{"compound": "NaFeI4", "space_group": "I-4", "method": "r2SCAN", "calculated Eg [eV]": 1.56}
{"compound": "FeIr3", "space_group": "P4/mmm, No. 123", "system": "biaxial ε∥ = +2.25%, (001) plane", "method": "BEEF-vdW", "total magnetic moment per atom [μB per atom]": 0.00}
{"compound": "PbGeSi", "space_group": "C2/m", "method": "PET-OMat-S (machine-learned potential)", "remark": "metallic, and in good metals electrons carry most of the heat; the lattice part leaves out scattering by electrons, so may be too high", "lowest zone-center optical phonon frequency (negative if imaginary) [cm^-1]": 21.83, "lattice thermal conductivity (κxx + κyy + κzz)/3 at 300 K [W m-1 K-1]": 5.551, "direction-averaged lattice contribution to the thermal conductivity at 300 K with every element isotopically pure [W m-1 K-1]": 5.642}
{"compound": "MgYAu2Hg2", "space_group": "P-3m1, No. 164", "method": "AM05", "cell volume per atom [Å³/atom]": 20.8}
{"compound": "ordered Hg0.2Zn0.8Te", "space_group": "I-4m2, No. 119", "system": "+1.2% shear, axes [100] and [001]", "method": "PET-OMat-S (machine-learned potential)", "lowest zone-center optical phonon frequency (negative if imaginary) [cm^-1]": 26.60}
{"compound": "Hg3S2Te", "space_group": "P3m1, No. 156", "method": "r2SCAN", "ΔEf [eV atom⁻¹]": -0.18}
{"compound": "K2HfRuO6", "space_group": "Fm-3m, No. 225", "method": "HSE06", "total magnetic moment per atom [μB per atom]": 0.20}
{"compound": "HP-bismuth trioxide", "system": "biaxial ε∥ = -1.6%, (10-10) plane", "method": "r2SCANh+SOC", "calculated smallest direct gap [eV]": 2.650, "energy relative to the unstrained structure [meV/atom]": 2.587, "⟨σ∥⟩ (tension positive) [GPa]": -1.679, "measured": "unstrained Bi2O3 (β, tetragonal, P-421c): band gap = 2.58 eV"}
{"compound": "Ca2AgGaTe4", "space_group": "I-42m, No. 121", "method": "r2SCAN", "ΔEf [eV atom⁻¹]": -0.93}
{"compound": "BaCaZnSe3", "space_group": "Cmcm", "method": "r2SCAN", "ΔEf [eV atom⁻¹]": -1.84}
{"compound": "Rb2SeSO5", "space_group": "P1, No. 1", "method": "DD-r2SCANH", "calculated Eg [eV]": 7.84}
{"compound": "Si5C", "space_group": "P3m1", "system": "-1.6% biaxial strain in the (0001) plane", "method": "HSE06", "density of states N(E) averaged over approximately EF ± 0.2 eV [states/eV per atom]": 0.046, "energy relative to the unstrained structure [meV/atom]": 6.484, "⟨σ∥⟩ (tension positive) [GPa]": -3.864}
{"compound": "Mo2RhCu", "space_group": "P4/mmm, No. 123", "method": "r2SCAN", "ΔEf [eV atom⁻¹]": 0.09}
{"compound": "SnC2N2Se2", "space_group": "P-1, No. 2", "method": "rVV10", "lowest zone-center optical phonon frequency (negative if imaginary) [cm^-1]": 36.83}
{"compound": "NiAs-type SnCu", "system": "biaxial ε∥ = +1%, (0001) plane", "method": "r2SCAN", "lowest zone-center optical phonon frequency (negative if imaginary) [cm^-1]": 106.1}
{"compound": "Pb4S3Se", "space_group": "C2/m", "method": "HSE06", "calculated Eg [eV]": 0.84}
{"compound": "Ge7C3", "space_group": "Imm2, No. 44", "method": "PET-OMat-S (machine-learned potential)", "cell volume per atom [Å³/atom]": 16.3}
{"compound": "Sr2LuWO6", "space_group": "C2/m, No. 12", "system": "+4.5% shear, axes [100] and [010]", "method": "PET-OMAD-S (machine-learned potential)", "remark": "without LO-TO splitting", "highest-frequency Γ mode without LO–TO splitting [cm^-1]": 761}
{"compound": "SrCa2Cd3Se6", "space_group": "C2", "method": "optB88-vdW", "remark": "doubtful: it includes the strain energy of another functional's geometry", "ΔEf [eV atom⁻¹]": -1.32}
{"compound": "3R-Lu2CCl2", "method": "LDA", "cell volume per atom [Å³/atom]": 19.0}
{"compound": "WTi2SiC4", "space_group": "P3m1, No. 156", "method": "HSEsol", "calculated Eg [eV]": 0.00}
{"compound": "In2GaAlTe4", "space_group": "C2, No. 5", "method": "HSE06", "cell volume per atom [Å³/atom]": 34.4}
{"compound": "Fe3N2", "space_group": "I4/mmm, No. 139", "system": "uniaxial strain ∥ [100]: +0.75%", "method": "HSE06", "remark": "not the ground state", "cell volume per atom [Å³/atom]": 10.5}
{"compound": "As2SSe2", "space_group": "C2/m, No. 12", "method": "r2SCAN+D3(BJ)", "ΔEf [eV atom⁻¹]": -0.14}